First-principles data

Within RPBE, F adatom on clean Pt(111) (areal density of adsorbates: 0.94 nm⁻²) is found to have a shortest F_ads–Pt_surf bond distance of 1.99 Å.